Calculated properties

Formula & Space group & System & Functional & ΔH_f [eV/atom] \\
\hline
BaIr3Al3 & P4/nmm, #129 & ISPIN = 1 & r2SCAN & -0.85 \\
NaHf3Pd4Pt & P4/nmm, #129 & - & r2SCAN+rVV10 & -0.74 \\
TaIr3Sn5 & P3m1, #156 & - & r2SCAN & -0.38 \\
niobium metal & - & - & PBE & 0.00 \\